Computed values

| compound | system | method | Hf-O bond distance (bond to the leaving group) [Å] | magnitude of the imaginary wavenumber [cm-1] |
|---|---|---|---|---|
| the transition state in the aqueous cleavage of the Hf-O bond of Hf(OH)3-OHf(OH)3 (a cluster model of HfO2) by acid hydrolysis with H3O⁺ | 2 further explicit waters, etchant at 1 mol/L, hydrolysis; at this point: Hf-O breaks | B3LYP-D4/C-PCM | 3.080 | 104 |
| transition state 2 along the aqueous HCl pathway cleaving Hf-O in HfF$_3$-OSi(OH)$_3$, a cluster representing a silicate of Hf | 3 further explicit waters, etchant at 1 mol/L, its parts already together, a path on which the metal first binds the new group; at this point: H transfer | B3LYP-D4/C-PCM | 2.175 | 416 |